First-principles data

We ran HSE06 hybrid DFT on MnHfF6 (Fm-3m) (remark: without LO-TO splitting) and found that its top optical phonon is 651 cm⁻¹.
We ran DFT (PBEsol) on Sr3Se2Te (P-3m1) (remark: without LO-TO splitting) and found that its top optical phonon is 175 cm⁻¹.